Simulation summary

r2SCAN run on La2CeN3 (C2/c) finished: 4f-projected electron count per Ce site in the occupied bands = 1.0, occupied Ce 4f band centre relative to EF = -0.99 eV, 2p-projected electron count per N site in the occupied bands = 4.0, occupied N 2p band centre relative to EF = -2.39 eV
r2SCAN run on La3CoIn (Pm-3m) finished: 5s-projected electron count per In site in the occupied bands = 1.3, occupied In 5s band centre relative to EF = -4.84 eV, 5p-projected electron count per In site in the occupied bands = 2.4, occupied In 5p band centre relative to EF = -0.81 eV
r2SCAN+rVV10 run on K2TcBr2Cl4 (C2/m) finished: 3p-projected electron count per Cl site in the occupied bands = 5.5, Cl 3p-band center vs. VBM (occupied states) = -2.13 eV
r2SCAN run on Ni7Sn3 (C2/m) finished: 3d-projected electron count per Ni site in the occupied bands = 8.9, occupied Ni 3d band centre relative to EF = -1.88 eV, 5s-projected electron count per Sn site in the occupied bands = 1.4, occupied Sn 5s band centre relative to EF = -8.62 eV, 5p-projected electron count per Sn site in the occupied bands = 3.0, occupied Sn 5p band centre relative to EF = -4.51 eV
r2SCAN run on Ca3IrC4 (C2/m) finished: 5d-projected electron count per Ir site in the occupied bands = 8.2, occupied Ir 5d band centre relative to EF = -2.80 eV, 2p-projected electron count per C site in the occupied bands = 3.4, occupied C 2p band centre relative to EF = -5.13 eV
r2SCAN run on YAgGa2Al (I-4m2) finished: 4p-projected electron count per Ga site in the occupied bands = 2.5, occupied Ga 4p band centre relative to EF = -3.28 eV, 3p-projected electron count per Al site in the occupied bands = 2.2, occupied Al 3p band centre relative to EF = -3.95 eV
r2SCAN run on Sc5Ga4Al (P4/mmm) finished: 3p-projected electron count per Al site in the occupied bands = 2.3, occupied Al 3p band centre relative to EF = -2.82 eV
r2SCAN run on Y6Co2Sb (Immm) finished: 4d-projected electron count per Y site in the occupied bands = 2.1, occupied Y 4d band centre relative to EF = -1.56 eV, 3d-projected electron count per Co site in the occupied bands = 7.9, occupied Co 3d band centre relative to EF = -1.82 eV, 5s-projected electron count per Sb site in the occupied bands = 1.5, occupied Sb 5s band centre relative to EF = -10.04 eV
r2SCAN run on TiAl5 (Cmmm) finished: 3d-projected electron count per Ti site in the occupied bands = 3.2, occupied Ti 3d band centre relative to EF = -1.96 eV, 3p-projected electron count per Al site in the occupied bands = 2.1, occupied Al 3p band centre relative to EF = -4.29 eV
r2SCAN run on Zr6PtAs2 (P-62m) finished: 4p-projected electron count per As site in the occupied bands = 3.8, occupied As 4p band centre relative to EF = -3.81 eV
r2SCAN+rVV10 run on Rb2Mg3GeAs4 (C222) finished: 4p-projected electron count per Rb site in the occupied bands = 6.0, Rb 4p-band center vs. VBM (occupied states) = -11.43 eV, 4s-projected electron count per Ge site in the occupied bands = 1.3, Ge 4s-band center vs. VBM (occupied states) = -9.07 eV, 4p-projected electron count per Ge site in the occupied bands = 2.6, 4s-projected electron count per As site in the occupied bands = 1.8
r2SCAN run on KLi2Ga2Ge2 (R-3m) finished: 3p-projected electron count per K site in the occupied bands = 6.0, occupied K 3p band centre relative to EF = -14.92 eV, 4s-projected electron count per Ga site in the occupied bands = 1.1, occupied Ga 4s band centre relative to EF = -6.98 eV, 4p-projected electron count per Ga site in the occupied bands = 2.4, occupied Ga 4p band centre relative to EF = -3.59 eV